Simulation summary

1. (La, Al) co-substituted perovskite SrTiO3 (3 La on Sr sites and 3 Al on Ti sites per 8 formula units), single quasirandom configuration, fully relaxed at zero pressure: DFT (PBEsol) (remark: not checked against measurements) energy with respect to 0.625 SrTiO3 + 0.375 LaAlO3 in their perovskite phases 34.0 meV per formula unit